Q: What does r2SCAN on HSE06 geometries give for Be on Si's site in 4H-SiC (P63mc) (4H polytype, charge 0, spin 1, on the hexagonal site of Si, about Cs symmetry, nucleus: Si with 4 C at 1.87 to 1.90 Å, 1.87 Å from the atom with the most spin, mean of 2 alike, the higher in isotropic coupling's size of 2 such) (remark: the isotropic part lacks core polarization)?
A: The ²⁹Si isotropic hyperfine coupling constant is 11.7 MHz and the ²⁹Si anisotropic hyperfine parameter b (with A∥ = a + 2b) is -0.85 MHz.